First-principles data

Li4MoO5 (P-1) | DFT-r2SCAN | rms displacement along one axis at 298 K (Li) 0.123 Å | rms displacement along one axis at 298 K (Mo) 0.069 Å | rms displacement along one axis at 298 K (O) 0.081 Å
ilmenite-type ZnGeO3 (R-3), electrons | PBEsol on HSE06 bands | highest phonon energy 88 meV
YBiO4 (No. 15), holes | HSE06 + spin-orbit coupling | Seebeck coefficient at 900 K (doping 1e+18 per cm³) 848 μV/K | Seebeck coefficient at 900 K (doping 1e+19 per cm³) 650 μV/K | Seebeck coefficient at 900 K (doping 1e+20 per cm³) 452 μV/K | Seebeck coefficient at 900 K (doping 1e+21 per cm³) 260 μV/K
TlSe-type InGaSe2 (I4/mcm) | r²SCAN + spin-orbit coupling (remark: The undoped crystal's own electrons and holes change the coefficient by 10 μV/K or more up to 10²⁰ per cm³ at 300 K, up to 10²⁰ at 600 K and up to 10²⁰ at 900 K, and the second set's often at heavier doping and lower temperature too. Those values hang on the overlap, and on giving electrons and holes the same relaxation time. r2SCAN can close a real gap. HSE06 gives these bands a gap of 0.10 eV) | undoped conductivity over relaxation time (a, 300 K) 4.0 ×10¹⁸ per Ω m s | undoped conductivity over relaxation time (a, 600 K) 6.6 ×10¹⁸ per Ω m s | undoped conductivity over relaxation time (a, 900 K) 9.4 ×10¹⁸ per Ω m s | undoped conductivity over relaxation time (c, 300 K) 3.3 ×10¹⁸ per Ω m s | undoped conductivity over relaxation time (c, 600 K) 6.3 ×10¹⁸ per Ω m s | undoped conductivity over relaxation time (c, 900 K) 10 ×10¹⁸ per Ω m s
ordered Hf0.5Zr0.5O2 (No. 88), electrons | r²SCAN + spin-orbit coupling | Seebeck coefficient at 600 K (doping 1e+18 per cm³) -643 μV/K | Seebeck coefficient at 600 K (doping 1e+19 per cm³) -447 μV/K | Seebeck coefficient at 600 K (doping 1e+20 per cm³) -265 μV/K | Seebeck coefficient at 600 K (doping 1e+21 per cm³) -149 μV/K
InPSe3S (P1), electrons | HSE06 + spin-orbit coupling | Seebeck coefficient at 900 K (doping 1e+18 per cm³) -646 μV/K | Seebeck coefficient at 900 K (doping 1e+19 per cm³) -449 μV/K | Seebeck coefficient at 900 K (doping 1e+20 per cm³) -259 μV/K | Seebeck coefficient at 900 K (doping 1e+21 per cm³) -113 μV/K
AgCo(SeO4)2 (No. 12) | r²SCAN+U and HSE06 | strongest infrared line 774 cm-1 | strongest infrared line's intensity 1886 km/mol | total infrared intensity 6838 km/mol | highest polar longitudinal frequency 918 cm-1
Sc3IrZn3Ge2 (No. 189) | DFT-r2SCAN | resistivity at 300 K (a) 50 μΩ cm | resistivity at 300 K (c) 56 μΩ cm